CdGaSbS in R3m, no. 160, H in an interstitial position by HSE => (−1/+1) defect level above the top of the valence band 0.76 eV, (−1/+1) defect level below the bottom of the conduction band 0.15 eV
CdGa4Sb4Se in R3m, no. 160, F incorporated on the Se sublattice, at the defect's most favorable μ limit by r²SCAN+rVV10 with HSE06 band edges => formation energy (charge +1, Fermi level at VBM) 1.06 eV, formation energy (charge -1, Fermi level at VBM) 1.80 eV
chalcopyrite AgGaSe2, Ag-on-Ga antisite by HSE => (−1/0) defect level above the top of the valence band 0.43 eV, (−1/0) defect level below the bottom of the conduction band 1.01 eV, (−2/−1) defect level above the top of the valence band 0.91 eV, (−2/−1) defect level below the bottom of the conduction band 0.53 eV
Pb3GeO5 in P21, Al on Ge's site by HSE (remark: further charges may be stable) => (−1/0) defect level above the top of the valence band 0.40 eV, (−1/0) defect level below the bottom of the conduction band 2.90 eV
LiCuCO3 in P21/c, Pm on Cu's site by DD-RSH-CAM (remark: 4f levels left out) => (+1/+2) defect level above the top of the valence band 2.51 eV, (+1/+2) defect level below the bottom of the conduction band 3.03 eV, (0/+1) defect level above the top of the valence band 2.67 eV, (0/+1) defect level below the bottom of the conduction band 2.87 eV
C10H6N2O4 in P-1, no. 2, F incorporated on the O sublattice, Wyckoff site 2i, x = 0.29, y = 0.43, z = 0.92 by r²SCAN+rVV10 with HSE06 band edges (remark: further charges may be stable) => (−1/0) defect level above the top of the valence band 2.58 eV, (−1/0) defect level below the bottom of the conduction band 0.26 eV
Ca3CrN3 in Cmcm, (001) surface, ending in Ca3CrN3 over Ca3CrN3 by r²SCAN => mean tensile surface stress (τ_11 + τ_22)/2 1.3 N/m
Ti0.25V0.75O2 in Pmma, no. 51, randomly mixed alloy by r²SCAN+U (remark: The cell didn't keep the structure that is given, since the atoms of one kind of site moved 0.11 Å together, so its values are those of a distorted form) => heat of mixing 8.4 meV atom⁻¹, regular solution parameter Ω 0.134 eV per shared site, spin magnetisation per atom 0.25 μB/atom, calculated density 4.54 g/cm³, relative volume deviation from Vegard's law 0.0 %
MgTeO4 in P2/c, no. 13, Li incorporated on the Mg sublattice by HSE (remark: further charges may be stable) => (−1/0) defect level above the top of the valence band 0.91 eV, (−1/0) defect level below the bottom of the conduction band 2.71 eV
MgGeO3 ilmenite, F incorporated on the O sublattice, at the defect's most favorable μ limit by r²SCAN with HSE06 band edges (remark: further charges may be stable) => E_form (E_F at midgap) 0.38 eV
GeNb2Te4 in P2_1/c, no. 14, Br incorporated on the Te sublattice, 4e site at (0.37, 0.74, 0.12), most favorable growth conditions for the defect by r²SCAN+rVV10 with HSE06 band edges => formation energy (charge +1, Fermi level at VBM) 0.93 eV, formation energy (charge 0, Fermi level at VBM) 1.06 eV
D022 VAl3(112) surface, VAl3 termination above VAl3 by r²SCAN => workfunction 4.35 eV
BaYMn2O5 in P4/mmm, (100) surface, ending in Mn2O3 over BaYO2 by r²SCAN => workfunction 4.44 eV
RhS4 in P2_1/c, no. 14 by r²SCAN+rVV10 => layer height h from lowest to highest nucleus 3.52 Å, centre-to-centre layer separation in the crystal 6.33 Å, shortest interlayer contact 3.32 Å
zinc-blende AlAs, O incorporated on the As sublattice complexed with Be incorporated on the Al sublattice by r²SCAN => pairing energy for Be_Al[−1] + O_As[+1] → (Be_Al–O_As)[0] (energy released on pairing) 1.08 eV
rock-salt YBi(110) surface in Fm-3m, no. 225, a half-occupied layer of YBi termination above YBi by r²SCAN+rVV10 => displacement of surface yttrium atoms away from the middle of the slab -0.31 Å, displacement of surface bismuth atoms away from the middle of the slab 0.09 Å